formula; symmetry; theory; remark; result
Sr₂TmTaO₆; P2₁/c, no. 14; r²SCAN; -; "shear modulus G 85.9 GPa; Young's modulus 218 GPa; Poisson's ratio 0.27; density ρ 7.47 g/cm3; bulk modulus 156 GPa; A_U 0.09"
AgAl3; R-3m; r²SCAN; metallic, and in good metals electrons carry most of the heat; "Pugh ratio (K/G) 2.54; compressional wave velocity 5.56 km/s; transverse acoustic velocity 2.82 km/s; average sound velocity 3.16 km/s; Debye temperature 372 K; amorphous limit of the lattice thermal conductivity 0.97 W/(m·K)"
TiRuRhSn; F-43m; r²SCAN; -; "size of the spin moment per ruthenium atom with spin-orbit interaction included 0.46 μB; size of the spin moment per rhodium atom with spin-orbit interaction included 0.44 μB; net spin magnetisation including spin-orbit coupling 0.99 μB per formula unit"
C15 CaAl2; Fd-3m; r²SCAN; -; "N_3d(E_F) of Ca in states/(eV·Ca atom) 0.37; N_3p(E_F) of Al in states/(eV·Al atom) 0.32"